Calculated properties

the Boltzmann equation for a metal (on r2SCAN's electron-phonon coupling, with PBEsol's spin-orbit correction) gives CuPtMg₄ (I422, #97) (spin-orbit: if heavy) a resistivity due to phonon scattering at 300 K, calculated with the r2SCAN functional and any correction for spin-orbit interaction of 8.41 uOhm cm, a ρph(300 K) along the best-conducting direction (r2SCAN, SOC-corrected where applicable) of 7.17 uOhm cm, a ρ_max/ρ_min over directions (r2SCAN, SOC-corrected where applicable) of 1.80, an electron MFP at 300 K (r²SCAN, incl. SOC correction if any) of 15.9 nm, a Drude transport lifetime τtr at T = 300 K of 16.1 fs and an electrical resistivity of a square nanowire 8 nm wide at 300 K (r2SCAN, with any SOC correction) of 20.7 uOhm cm. the Boltzmann equation for a metal (on r2SCAN's electron-phonon coupling, with PBEsol's spin-orbit correction) gives Bi₂InRh₃ (P6₃/mcm, #193) (spin-orbit: if heavy) a resistivity due to phonon scattering at 300 K, calculated with the r2SCAN functional and any correction for spin-orbit interaction of 28.05 uOhm cm, an electron-phonon resistivity at 300 K along the direction of highest conductivity of 10.55 uOhm cm, a maximum-to-minimum directional resistivity ratio of 15.53, an electron MFP at 300 K (r²SCAN, incl. SOC correction if any) of 6.1 nm, an electron Drude lifetime τD at T = 300 K from r2SCAN, with spin–orbit correction if any of 9.5 fs and an electrical resistivity of a square nanowire 8 nm wide at 300 K (r2SCAN, with any SOC correction) of 12.9 uOhm cm. phonons alone in r2SCAN, at 300 K gives Cu₂KSe₂ (I4/mmm, #139) (spin-orbit: if heavy) a resistivity due to phonon scattering at 300 K, calculated with the r2SCAN functional and any correction for spin-orbit interaction of 46.53 uOhm cm and an electron MFP at 300 K (r²SCAN, incl. SOC correction if any) of 5.4 nm. the Boltzmann equation for a metal (on r2SCAN's electron-phonon coupling, with PBEsol's spin-orbit correction) predicts that ordered Hf₀.₅Zr₀.₅Ga₃ (I4mm, #107) (spin-orbit: if heavy) has a resistivity due to phonon scattering at 300 K, calculated with the r2SCAN functional and any correction for spin-orbit interaction of 13.82 uOhm cm, a ρph(300 K) along the best-conducting direction (r2SCAN, SOC-corrected where applicable) of 11.24 uOhm cm, a ρ_max/ρ_min over directions (r2SCAN, SOC-corrected where applicable) of 2.27, an electron MFP at 300 K (r²SCAN, incl. SOC correction if any) of 13.9 nm, an electron Drude lifetime τD at T = 300 K from r2SCAN, with spin–orbit correction if any of 14.3 fs and an electrical resistivity of a square nanowire 8 nm wide at 300 K (r2SCAN, with any SOC correction) of 29.0 uOhm cm. the Boltzmann equation for a metal (on r2SCAN's electron-phonon coupling, with PBEsol's spin-orbit correction) gives Au₂Ag₃K (P6/mmm, #191) (spin-orbit: if heavy) a resistivity due to phonon scattering at 300 K, calculated with the r2SCAN functional and any correction for spin-orbit interaction of 8.35 uOhm cm, a ρph(300 K) along the best-conducting direction (r2SCAN, SOC-corrected where applicable) of 4.55 uOhm cm, a ρ_max/ρ_min over directions (r2SCAN, SOC-corrected where applicable) of 3.15, an electron MFP at 300 K (r²SCAN, incl. SOC correction if any) of 19.7 nm, a Drude transport lifetime τtr at T = 300 K of 17.1 fs and an electrical resistivity of a square nanowire 8 nm wide at 300 K (r2SCAN, with any SOC correction) of 13.9 uOhm cm. phonons alone in r2SCAN, at 300 K gives Cu₃TiSi₂ (P4/nmm, #129) (spin-orbit: if heavy) a resistivity due to phonon scattering at 300 K, calculated with the r2SCAN functional and any correction for spin-orbit interaction of 14.60 uOhm cm and an electron MFP at 300 K (r²SCAN, incl. SOC correction if any) of 11.9 nm. phonons alone in r2SCAN, at 300 K gives Sc₃Se₄ (Pm3̄m, #221) (spin-orbit: if heavy) a resistivity due to phonon scattering at 300 K, calculated with the r2SCAN functional and any correction for spin-orbit interaction of 29.48 uOhm cm and an electron MFP at 300 K (r²SCAN, incl. SOC correction if any) of 9.1 nm. the Boltzmann equation for a metal (on r2SCAN's electron-phonon coupling, with PBEsol's spin-orbit correction) predicts that Ca₂Na₂K₅Te₃ (P3̄m1, #164) (spin-orbit: if heavy) has a resistivity due to phonon scattering at 300 K, calculated with the r2SCAN functional and any correction for spin-orbit interaction of 12.98 uOhm cm, an electron-phonon resistivity at 300 K along the direction of highest conductivity of 8.67 uOhm cm, a maximum-to-minimum directional resistivity ratio of 258.29, an electron MFP at 300 K (r²SCAN, incl. SOC correction if any) of 29.8 nm, an electron Drude lifetime τD at T = 300 K from r2SCAN, with spin–orbit correction if any of 51.9 fs and an electrical resistivity of a square nanowire 8 nm wide at 300 K (r2SCAN, with any SOC correction) of 29.7 uOhm cm.